First-principles data

Q: What does MS1 give for Ru2CoSn [F-43m, #216]?
A: The computed band gap E_g is 0.00 eV.

Task: estimate the r²SCAN+rVV10 result for VCr7 [I4/mmm].
Answer: density of states within about 0.2 eV of the Fermi energy 0.533 states/eV per atom